DFT results

We ran r2SCAN+rVV10 on monoclinic Cs2 La2 Pa1 Se6 (C2/m) and found that its root-mean-square displacement of Cs along one axis at 0 K is 0.051 Å, its root-mean-square displacement of La along one axis at 0 K is 0.039 Å, its root-mean-square displacement of Pa along one axis at 0 K is 0.032 Å and its root-mean-square displacement of Se along one axis at 0 K is 0.046 Å. When triclinic Bi6 O12 Ru1 (P$\bar{1}$) is calculated with DFT-r2SCAN, the root-mean-square displacement of Bi along one axis at 0 K is 0.032 Å, the root-mean-square displacement of Ru along one axis at 0 K is 0.033 Å and the root-mean-square displacement of O along one axis at 0 K is 0.064 Å. When Sr2InTaO6 (P21/c) is calculated with DFT-r2SCAN, the root-mean-square displacement of Sr along one axis at 0 K is 0.041 Å, the root-mean-square displacement of In along one axis at 0 K is 0.031 Å, the root-mean-square displacement of Ta along one axis at 0 K is 0.026 Å and the root-mean-square displacement of O along one axis at 0 K is 0.059 Å. We ran DFT-r2SCAN on Cu6TaNbS8 (P-4m2) and found that its root-mean-square displacement of Cu along one axis at 0 K is 0.052 Å, its root-mean-square displacement of Ta along one axis at 0 K is 0.030 Å, its root-mean-square displacement of Nb along one axis at 0 K is 0.034 Å and its root-mean-square displacement of S along one axis at 0 K is 0.051 Å. When Ba3DyRu2O9 (P63/mmc) is calculated with DFT-r2SCAN, the root-mean-square displacement of Ba along one axis at 0 K is 0.039 Å, the root-mean-square displacement of Dy along one axis at 0 K is 0.029 Å, the root-mean-square displacement of Ru along one axis at 0 K is 0.030 Å and the root-mean-square displacement of O along one axis at 0 K is 0.061 Å. We ran r2SCAN+rVV10 on hexagonal As1 Cl1 Hg3 S4 (P6$_3$mc) and found that its root-mean-square displacement of Hg along one axis at 0 K is 0.045 Å, its root-mean-square displacement of As along one axis at 0 K is 0.046 Å, its root-mean-square displacement of S along one axis at 0 K is 0.054 Å and its root-mean-square displacement of Cl along one axis at 0 K is 0.067 Å. We ran r2SCAN+U on monoclinic Cr1 O4 Sn1 (C2/m) and found that its root-mean-square displacement of Cr along one axis at 0 K is 0.035 Å, its root-mean-square displacement of Sn along one axis at 0 K is 0.030 Å and its root-mean-square displacement of O along one axis at 0 K is 0.053 Å. When tetragonal Ag1 Al1 Ge1 Se4 (I$\bar{4}$) is calculated with r2SCAN+rVV10, the root-mean-square displacement of Ag along one axis at 0 K is 0.051 Å, the root-mean-square displacement of Al along one axis at 0 K is 0.054 Å, the root-mean-square displacement of Ge along one axis at 0 K is 0.042 Å and the root-mean-square displacement of Se along one axis at 0 K is 0.045 Å. We ran r2SCAN+U on triclinic Fe$_3$F$_8$·2H$_2$O (P$\bar{1}$) and found that its root-mean-square displacement of Fe along one axis at 0 K is 0.042 Å, its root-mean-square displacement of O along one axis at 0 K is 0.077 Å, its root-mean-square displacement of H along one axis at 0 K is 0.149 Å and its root-mean-square displacement of F along one axis at 0 K is 0.067 Å. When hexagonal Co13 Pt3 (P$\bar{6}$m2) is calculated with DFT-r2SCAN, the root-mean-square displacement of Co along one axis at 0 K is 0.042 Å and the root-mean-square displacement of Pt along one axis at 0 K is 0.029 Å. We ran DFT-r2SCAN on Cu2MgSiS4 (I-42m) and found that its root-mean-square displacement of Cu along one axis at 0 K is 0.053 Å, its root-mean-square displacement of Mg along one axis at 0 K is 0.061 Å, its root-mean-square displacement of Si along one axis at 0 K is 0.047 Å and its root-mean-square displacement of S along one axis at 0 K is 0.050 Å. We ran r2SCAN+rVV10 on orthorhombic As1 Ba1 Ca1 Mg1 P1 (Cmc2$_1$) and found that its root-mean-square displacement of Ba along one axis at 0 K is 0.042 Å, its root-mean-square displacement of Ca along one axis at 0 K is 0.052 Å, its root-mean-square displacement of Mg along one axis at 0 K is 0.058 Å, its root-mean-square displacement of As along one axis at 0 K is 0.043 Å and its root-mean-square displacement of P along one axis at 0 K is 0.055 Å. We ran r2SCAN+rVV10 on monoclinic Pd1 Se3 Si1 (C2/m) and found that its root-mean-square displacement of Pd along one axis at 0 K is 0.040 Å, its root-mean-square displacement of Si along one axis at 0 K is 0.050 Å and its root-mean-square displacement of Se along one axis at 0 K is 0.044 Å. We ran r2SCAN+rVV10 on hexagonal Na1 P1 Rb2 (P6$_3$/mmc) and found that its root-mean-square displacement of Rb along one axis at 0 K is 0.057 Å, its root-mean-square displacement of Na along one axis at 0 K is 0.077 Å and its root-mean-square displacement of P along one axis at 0 K is 0.063 Å. We ran DFT-r2SCAN on Cd3Al2Si3O12 (Ia-3d) and found that its root-mean-square displacement of Cd along one axis at 0 K is 0.036 Å, its root-mean-square displacement of Al along one axis at 0 K is 0.043 Å, its root-mean-square displacement of Si along one axis at 0 K is 0.039 Å and its root-mean-square displacement of O along one axis at 0 K is 0.052 Å. We ran r2SCAN+U on tetragonal Cl2 Co1 O2 Sr2 (I4/mmm) and found that its root-mean-square displacement of Sr along one axis at 0 K is 0.041 Å, its root-mean-square displacement of Co along one axis at 0 K is 0.042 Å, its root-mean-square displacement of O along one axis at 0 K is 0.059 Å and its root-mean-square displacement of Cl along one axis at 0 K is 0.057 Å. We ran DFT-r2SCAN on orthorhombic Al1 Ba1 H5 (Pna2$_1$) and found that its root-mean-square displacement of Ba along one axis at 0 K is 0.042 Å, its root-mean-square displacement of Al along one axis at 0 K is 0.055 Å and its root-mean-square displacement of H along one axis at 0 K is 0.145 Å. We ran DFT-r2SCAN on trigonal Al1 Bi1 O6 Rh1 (P$\bar{3}$1c) and found that its root-mean-square displacement of Bi along one axis at 0 K is 0.027 Å, its root-mean-square displacement of Al along one axis at 0 K is 0.044 Å, its root-mean-square displacement of Rh along one axis at 0 K is 0.029 Å and its root-mean-square displacement of O along one axis at 0 K is 0.054 Å. When tetragonal Nb1 O6 Sr2 V1 (I4/m) is calculated with r2SCAN+U, the root-mean-square displacement of Sr along one axis at 0 K is 0.042 Å, the root-mean-square displacement of Nb along one axis at 0 K is 0.030 Å, the root-mean-square displacement of V along one axis at 0 K is 0.036 Å and the root-mean-square displacement of O along one axis at 0 K is 0.058 Å. We ran r2SCAN+rVV10 on KZnAs (P-6m2) and found that its root-mean-square displacement of K along one axis at 0 K is 0.064 Å, its root-mean-square displacement of Zn along one axis at 0 K is 0.047 Å and its root-mean-square displacement of As along one axis at 0 K is 0.047 Å. When orthorhombic B6 Mn5 (Cmmm) is calculated with DFT-r2SCAN, the root-mean-square displacement of Mn along one axis at 0 K is 0.035 Å and the root-mean-square displacement of B along one axis at 0 K is 0.053 Å. We ran r2SCAN+rVV10 on tetragonal Al1 Cu1 Hg2 Se4 (I$\bar{4}$) and found that its root-mean-square displacement of Cu along one axis at 0 K is 0.055 Å, its root-mean-square displacement of Hg along one axis at 0 K is 0.047 Å, its root-mean-square displacement of Al along one axis at 0 K is 0.053 Å and its root-mean-square displacement of Se along one axis at 0 K is 0.044 Å. When K2MnSe2 (Ibam) is calculated with r2SCAN+rVV10, the root-mean-square displacement of K along one axis at 0 K is 0.066 Å, the root-mean-square displacement of Mn along one axis at 0 K is 0.050 Å and the root-mean-square displacement of Se along one axis at 0 K is 0.050 Å. We ran DFT-r2SCAN on trigonal As2 Ba1 Zn2 (P$\bar{3}$m1) and found that its root-mean-square displacement of Ba along one axis at 0 K is 0.039 Å, its root-mean-square displacement of Zn along one axis at 0 K is 0.049 Å and its root-mean-square displacement of As along one axis at 0 K is 0.042 Å. We ran DFT-r2SCAN on AgScW2O8 (C2/c) and found that its root-mean-square displacement of Ag along one axis at 0 K is 0.043 Å, its root-mean-square displacement of Sc along one axis at 0 K is 0.042 Å, its root-mean-square displacement of W along one axis at 0 K is 0.028 Å and its root-mean-square displacement of O along one axis at 0 K is 0.056 Å. We ran r2SCAN+U on monoclinic Mn1 O6 Y2 Zn1 (P2$_1$/c) and found that its root-mean-square displacement of Y along one axis at 0 K is 0.036 Å, its root-mean-square displacement of Zn along one axis at 0 K is 0.040 Å, its root-mean-square displacement of Mn along one axis at 0 K is 0.034 Å and its root-mean-square displacement of O along one axis at 0 K is 0.054 Å. When hexagonal Ag2 Al2 Bi2 Cl8 S3 (P$\bar{6}$2c) is calculated with r2SCAN+rVV10, the root-mean-square displacement of Ag along one axis at 0 K is 0.055 Å, the root-mean-square displacement of Bi along one axis at 0 K is 0.041 Å, the root-mean-square displacement of Al along one axis at 0 K is 0.058 Å, the root-mean-square displacement of S along one axis at 0 K is 0.054 Å and the root-mean-square displacement of Cl along one axis at 0 K is 0.071 Å. When cubic Au3 Er3 Sb4 (I$\bar{4}$3d) is calculated with DFT-r2SCAN, the root-mean-square displacement of Er along one axis at 0 K is 0.037 Å, the root-mean-square displacement of Au along one axis at 0 K is 0.035 Å and the root-mean-square displacement of Sb along one axis at 0 K is 0.036 Å. When cubic Bi1 K3 Se3 (P2$_1$3) is calculated with r2SCAN+rVV10, the root-mean-square displacement of K along one axis at 0 K is 0.066 Å, the root-mean-square displacement of Bi along one axis at 0 K is 0.040 Å and the root-mean-square displacement of Se along one axis at 0 K is 0.052 Å. We ran r2SCAN+rVV10 on orthorhombic Ba2 Be1 P2 (Ibam) and found that its root-mean-square displacement of Ba along one axis at 0 K is 0.041 Å, its root-mean-square displacement of Be along one axis at 0 K is 0.073 Å and its root-mean-square displacement of P along one axis at 0 K is 0.054 Å. When InPO4·2H2O (P21/c) is calculated with DFT-r2SCAN, the root-mean-square displacement of In along one axis at 0 K is 0.036 Å, the root-mean-square displacement of H along one axis at 0 K is 0.136 Å, the root-mean-square displacement of P along one axis at 0 K is 0.041 Å and the root-mean-square displacement of O along one axis at 0 K is 0.064 Å. When monoclinic ordered Ba$_{0.5}$Sr$_{0.5}$CO$_3$ (C2/c) is calculated with DFT-r2SCAN, the root-mean-square displacement of Ba along one axis at 0 K is 0.039 Å, the root-mean-square displacement of Sr along one axis at 0 K is 0.041 Å, the root-mean-square displacement of C along one axis at 0 K is 0.054 Å and the root-mean-square displacement of O along one axis at 0 K is 0.068 Å.